Calculated properties

a Mo$_{3}$Ti$_{4}$(001) slab [C2/m] (thickness t = 10.4 Å) was studied in DFT-PBEsol, where its calculated VBM–CBM gap equals 0.00 eV.
a ZnSnO$_{2}$(001) slab [P-1] (thickness t = 4.4 Å) was studied in DFT (LDA), where its calculated VBM–CBM gap equals 2.17 eV.